Task: estimate the r²SCAN result for a dilute S dopant in Nb2AlC MAX phase (remark: it replaces Al; with a chemical potential of -0.49 eV for the replaced atom).
Answer: enthalpy of dissolution of the solute from its elemental form 0.40 eV

Task: estimate the r²SCAN result for a dilute Ru dopant in trigonal Mo2C [P-31m, no. 162] (remark: it replaces Mo; with a chemical potential of -0.02 eV for the replaced atom).
Answer: enthalpy of dissolution of the solute from its elemental form 0.72 eV

Q: What does r²SCAN give for a dilute Ir solute in YbPdIn2 [Cmcm] (remark: it replaces Pd; with a chemical potential of -1.17 eV for the replaced atom)?
A: The enthalpy of dissolution of the solute from its elemental form is -0.71 eV.

Q: What does r²SCAN give for a dilute Ti solute in YPd2Ge2 [I4/mmm] (remark: it replaces Pd; with a chemical potential of -0.97 eV for the replaced atom)?
A: The enthalpy of dissolution of the solute from its elemental form is -0.72 eV.